Calculated properties

- reaction AlH2(acac)* → AlH(acac)* + H* on Ir(111), acac: acetylacetonate: optB88-vdW//rev-vdW-DF2 (remark: this method puts whole depositions too far uphill; a bond is so stretched that an adsorbate may be little more than its pieces) reaction energy relative to isolated adsorbed species, without coadsorbate interactions -0.06 eV
- the gas-phase dissociative electron attachment e⁻ + WCl(OH) → WCl⁻ + OH: r²SCAN-D4//ωB97X-D3(BJ) (remark: not checked against measurements; a ground state's spin is unsure) 0 K thermochemical limit for the reaction 3.36 eV
- bare Ta(110) slab, reaction MoOCl4 → MoOCl3* + Cl*, 1.23 nm² cell, gas at 10 Pa: transition-state theory on r²SCAN+rVV10 (remark: this method missed its lab check on sticking probabilities; a lower, reacted state exists; an upper limit; no saddle was found; other bonds change too) log10 of the net rate per site in s⁻¹ at 150 °C, for this reaction in the absence of competing ones 4.2, log10 of the net rate per site in s⁻¹ at 250 °C, for this reaction in the absence of competing ones 4.2, log10 of the net rate per site in s⁻¹ at 350 °C, for this reaction in the absence of competing ones 4.1, log10 of the net rate per site in s⁻¹ at 450 °C, for this reaction in the absence of competing ones 4.1
- HF adsorbed on bare bixbyite In2O3(111), coverage 0.56 per nm², intact: r²SCAN+rVV10 (remark: at best metastable, as a reacted form is lower in r2SCAN+rVV10) shortest nonbonded F···In distance between adsorbate F and surface In 3.16 Å, largest change in F-H bond length on adsorption 0.004 Å
- Cu(111) (clean surface), N atom (bonded to H, C and N) of intact adsorbed 1,2,4-triazole, coverage 1.14 per nm²: RPBE ΔSCF on r²SCAN+rVV10 geometries (remark: its lab check passed, but had no case like this) N 1s binding energy (referenced to the Fermi level, calibrated to one measured line) 401.30 eV
- CH2CCHCCH2* + O* → CH2CCHCCH* + OH* on Mo(111): RPBE//rev-vdW-DF2 (remark: not checked against measurements) reaction energy relative to isolated adsorbed species, without coadsorbate interactions 0.28 eV
- freestanding (110)-oriented tetragonal HfO2 (P42/nmc) thin film with a thickness of 7 cation layers, indexed on a 3.6 × 3.6 × 5.2 Å cell, bare, held to its symmetry: one-shot HSE06 on r²SCAN+rVV10 orbitals and geometries (remark: not checked against measurements) energy of the parent bulk crystal relative to the bulk monoclinic (P21/c) phase 155.5 meV per cation
- gaseous VO(OiPr)2, name: diisopropoxooxovanadium: binary-encounter-Bethe (BEB) theory on Hartree-Fock orbitals with an ωB97M-V threshold (remark: not checked against measurements; Hartree-Fock's electronic state may differ from DFT's) total electron impact ionisation cross-section at 10 eV 0.107 Å², total electron impact ionisation cross-section at 12 eV 0.252 Å², total electron impact ionisation cross-section at 15 eV 1.49 Å², total electron impact ionisation cross-section at 20 eV 5.94 Å², total electron impact ionisation cross-section at 30 eV 13.2 Å², total electron impact ionisation cross-section at 50 eV 20.0 Å²
- α-quartz SiO2 in P3221, Nb on Si's site, charge -1, spin 1, about C2 symmetry, nucleus: Nb with 4 O at 1.97 to 2.02 Å, part of the defect and with the most spin: PBEsol on HSE06 geometries Voronoi spin population of the atom 1.435 electrons
- zincblende BP in F-43m, Fe incorporated on the B sublattice, with the pure elements as reservoirs: DFT-HSE06 (remark: a hybrid suits this metal reservoir poorly; not checked against measurements) midgap formation energy 3.54 eV, favoured charge state with the Fermi energy at the middle of the band gap 0.00 e, E_form at the VBM (q = +1) 2.97 eV, E_form at the VBM (q = 0) 3.54 eV, E_form at the VBM (q = -1) 5.05 eV
- bare Ru(0001) slab, reaction Ru(EtCp)2 → C14H17Ru* + H* (by C-H scission; Ru(EtCp)2 = bis(ethylcyclopentadienyl)ruthenium) at a full inhibitor layer of diethyl sulfide (bound by Et2S → C2H5S* + C2H5*; 2.5 per nm²), 1.57 nm² cell: r²SCAN+rVV10 (remark: not checked against measurements; the inhibitors move aside, over an unknown barrier) final-state energy with products adsorbed, relative to reactants at infinite separation 0.26 eV
- OSiO/Mo3Si(110) (Si-terminated): optB88-vdW//rev-vdW-DF2 (remark: the same calculation in rev-vdW-DF2 missed its lab check) reaction energy to form it from the gases H2O, SiH4 and H2 -2.65 eV
- gas-phase reaction Ge(OiPr)4 + NH3 → Ge(NH2)(OiPr)3 + iPrOH: ωB97M(2)//PBE0-D3(BJ) (remark: not checked against measurements) ΔH(298 K) of reaction 32.0 kJ/mol
- amorphous InGaZnO4, O atom (bonded to 2 Ga and 2 Zn; 2.67 Å from the defect) at interstitial H (charge -1; as a hydroxyl; nearest metals Ga at 2.4 Å, Ga at 2.6 Å, Zn at 2.9 Å, In at 2.9 Å and Zn at 3.0 Å): DFT-r2SCAN (remark: not checked against measurements; a learned potential made the glass; it may ionize in a larger cell; metals trap two of the electrons, and in HSE06 such forms are almost never as stable as charge +1; includes a lasting rearrangement of the glass; without the cell's charged background, about 0.2 eV higher per unit of positive charge; with the core hole its sign may differ) initial-state O 1s core-level binding energy shift relative to the O average in the defect-free film 0.05 eV, O 1s binding energy shift without final-state effects, relative to the same atom in the absence of the defect 0.15 eV
- alpha-Al2O3 in R-3c, missing O atom, charge +1, spin 1/2, about C2 symmetry, nucleus: O with 4 Al at 1.84 to 2.01 Å, 1.95 Å from the atom with the most spin, mean of 2 alike: PBEsol on HSE06 geometries isotropic part of the ¹⁷O hyperfine tensor -25.3 MHz, anisotropic ¹⁷O hyperfine coupling constant b (A∥ = a + 2b) -4.25 MHz, eQV_zz/h at the ¹⁷O nucleus 2.76 MHz, Voronoi spin population of the atom 0.030 electrons
- zincblende SiC, Be incorporated on the C sublattice, charge +4, Be relaxed off the site, like an interstitial beside a vacancy, no free-carrier scattering: HSE06 (partly with r²SCAN force constants) + T-matrix and Boltzmann transport (remark: the same calculation in r2SCAN missed its lab check on dopants that give free carriers; the defect's scattering is probably a little low; may not be converged in the phonon mesh; from a small supercell, whose images affect the defect strongly) defect concentration giving Δκ_L/κ_L,0 = −10% at 300 K 3.3e+18 cm⁻³, defect concentration giving Δκ_L/κ_L,0 = −50% at 300 K 6.2e+19 cm⁻³
- Al3Sc in Pm-3m, isolated 1.89 nm thick (111) slab, 8 atomic layers, with 3.5 F atoms/nm² adsorbed in an ordered layer on the top face: DFT-r2SCAN adsorbate height h_F measured from the film's topmost atom 1.26 Å, shortest F–Al adsorbate–substrate distance 1.80 Å, shortest F–Sc adsorbate–substrate distance 2.13 Å
- isolated Ga⁰–Hg⁰ atom pair, lowest electronic state found, relative to the separate atoms: scalar-relativistic CCSD(T) (remark: not checked against measurements) pair potential V(r) at r = 1.4 Å 34.74 eV, pair potential V(r) at r = 1.5 Å 22.45 eV, pair potential V(r) at r = 1.6 Å 14.52 eV, pair potential V(r) at r = 1.8 Å 5.986 eV, pair potential V(r) at r = 2 Å 2.337 eV, pair potential V(r) at r = 2.2 Å 0.789 eV
- diamond cubic Si, substitutional Ir atom: DFT-HSE06 max. stable charge state q 1 e, lowest stable net charge -1 e
- near-interface Si_C defect in SiO2/4H-SiC(11-20), 2.0 Å into the 4H-SiC from interface 2, at a site bonded to 4 Si: DFT-HSE06 (remark: one site in one model; this method missed its lab check) a_iso (29Si, atom with the most spin, q = -1) -474.4 MHz
- (2×1)-reconstructed Si0.5Ge0.5(100) with each dimer atom capped by a single H, C atom (in C6H18HfN3; bonded to 3 H and N; one of 6 alike) of the adsorbed product of the step Si-H* + Hf(NMe2)4 → Si-Hf(NMe2)3* + HNMe2, coverage 0.82 per nm²: r²SCAN+rVV10 (remark: one random arrangement of the alloy; the product may have lower forms) smallest bonded C–H distance 1.09 Å, maximum bond distance r_max(C–H) 1.10 Å, d(C–N) 1.44 Å, Δz above the uppermost heavy atom of the adsorbate-free surface 4.7 Å
- Al(N(CH3)2)2F adsorbed on the Al-terminated γ-TiAl(110) surface: rev-vdW-DF2 (remark: this method missed its lab check) E_ads (negative if bound) -2.91 eV, formation energy E_f with respect to solid aluminum and gaseous CH4, NH3, HF and H2 -0.94 eV
- gaseous TeCl(OMe)⁺, doublet, cation of: chloro(methoxo)tellurium: ωB97X-D3(BJ) E_ZPE 1.177 eV, lowest harmonic vibrational wavenumber 65 cm⁻¹, highest harmonic vibrational frequency 3212 cm⁻¹
- Si:In (Fd-3m, [In] = 2.3×10²⁰ cm⁻³, 0.463% of Si sites), periodic array of neutral dopants, at the undoped r2SCAN lattice, no spin-orbit coupling: DFT-r2SCAN (remark: not checked against measurements) dopant scattering strength for holes 0.12 eV from the band edge at scattering vector 0.39 Å⁻¹, as rms matrix element times cell volume 180 eV Å³
- antipolar orthorhombic (Pbca) HfO2 doped with 6.25 cat.% Sc, charge-compensated by oxygen vacancies on 1.56% of the O sites, stress-free, one quasi-random Hf30Sc2O63 cell: DFT-r2SCAN (remark: not checked against measurements) shortest edge length of the pseudo-cubic unit cell 5.007 Å, intermediate pseudocubic lattice parameter 5.074 Å, longest edge of the pseudocubic cell 5.224 Å
- clean AlN(10-10) surface with an adsorbed Mo_4 cluster, unreacted with the surface: rev-vdW-DF2 (remark: the same calculation in r2SCAN+rVV10 missed its lab check; the flat form isn't level) energy of the heaped or upright form less the flat-lying form 0.56 eV
- reaction SiH3OCH(CH2N(CH3)2)(CH3)* → dmap* + SiH3* on Ni/Si-terminated NiSi(010) (axes b < a < c), dmap: 1-dimethylamino-2-propoxide: r²SCAN+rVV10//rev-vdW-DF2 (remark: the same calculation in rev-vdW-DF2 missed its lab check; the saddle has no imaginary mode on a rigid slab; the barrier may be too low, as DFT didn't follow the whole path; it probably has a faster way to split) reaction barrier measured from the adsorbed reactant 0.06 eV, transition-state energy relative to the gas-phase reactant -1.95 eV
- reaction Sc(Me-amd)* → Sc* + Me-amd* on Sc/Si-terminated ScSi(010) (axes c < a < b), Me-amd: N,N'-dimethylacetamidinate: rev-vdW-DF2 (remark: the program warned about an electronic state) Sc-N separation at the saddle point for the dissociating bond 4.13 Å, abs(ν_imag) at the TS, rigid slab 37 cm⁻¹, net QTAIM charge on the adsorbate in the transition state -0.50 e, ZPE correction to E_a,fwd 0.04 eV
- monoclinic ZrO2 in P21/c, Re on Zr's site, net spin 1 μB at charge +2 and 2 μB at charge +1: DFT-r2SCAN (remark: such barriers missed their lab check, and real ones can be far lower) electron capture barrier E_b (classical, CCD, initial charge state q = +2) 0.90 eV, Marcus barrier for conduction-band electron capture by the +2 charge state 0.95 eV
- (30-35)-twin boundary in WC-prototype TaN: RPBE (remark: not checked against measurements; a lower structure may exist) grain boundary energy 1.864 J m-2
- CH3/NiSi2(111) (Si-terminated): detailed balance with unit sticking on optB88-vdW//rev-vdW-DF2 (remark: the same calculation in rev-vdW-DF2 missed its lab check on binding energies) log10(k_d/s⁻¹) for desorption at 200 °C -10.9, log10(k_d/s⁻¹) for desorption at 300 °C -6.2, log10(k_d/s⁻¹) for desorption at 400 °C -2.9
- the gas-phase dissociation PtMe2(cod) → PtMe2 + cod, cod: 1,5-cyclooctadiene: r²SCAN-D4//ωB97X-D3(BJ) (remark: not checked against measurements) bond dissociation energy at 0 K 2.63 eV